Calculated properties

## amorphous Ga2O3 with one O atom replaced by F, mean over sites
DD-PBE0 results
remark: a learned potential made the glass; not checked against measurements
ΔE_rxn of O vacancy filling (½F2 reference, charge 0 → +1, EF = EC, negative when favored): -3.17 eV
ΔE_rxn of O vacancy filling (½F2 reference, charge +2 → +1, EF = EC, negative when favored): -5.86 eV

## tetragonal (P42/nmc) Hf0.5Zr0.5O2 with Sc on 6.25% of the cation sites and F on 3.12% of the anion sites, stress-free, one quasi-random Hf15Zr15Sc2O62F2 cell
r2SCAN+rVV10 results
average Bader charge of Sc: 2.14 e
average Bader charge of Hf: 2.74 e
average Bader charge of Zr: 2.70 e
average Bader charge of O: -1.36 e
average Bader charge of F: -0.81 e